In experiments on unstrained Fe3Al (Fm-3m), the ordered moment is 1.46 μB (for Fe, Fe II site, average). Calculations on D03-ordered Fe₃Al (ε_biax = -1% in the (111) plane) with WC yield a near-Fermi-level density of states (DOS, window half-width ≈ 0.2 eV) of 0.829 states/eV per atom, a ⟨v_F⟩ of 2.585 10⁵ m/s, a spin polarization ratio near the Fermi energy of -43.68 % and a largest atomic spin magnetic moment of 2.308 μB.